Calculations on a kink in the step along [-111] on the (211) surface of Mo (space group Im-3m) (unreconstructed, from the vicinal (15 7 10) surface with kinks 8.1 Å apart and terraces 11.6 Å wide) with DFT-PBEsol (remark: not checked against measurements; not converged with the slab's thickness or the k-mesh; depends on the convention for the step's length, here its perpendicular projection) yield an E_kink for one of the two kink types of 219 meV.
With DFT-PBEsol, we obtain for a kink in the [001]-oriented step on the (110) surface of cubic Ta (space group Im-3m) (non-reconstructed (10 5 -1) vicinal model, 8.2 Å between kinks, 7.0 Å terraces) (remark: the same calculation in r2SCAN+rVV10 missed its lab check) an energy cost of forming a single kink of 274 meV, an inverse linear density of thermal kinks estimated at 25 °C with no kink–kink interaction of 7100 nm, an inverse linear density of thermal kinks estimated at 200 °C with no kink–kink interaction of 140 nm and an inverse linear density of thermal kinks estimated at 400 °C with no kink–kink interaction of 19 nm.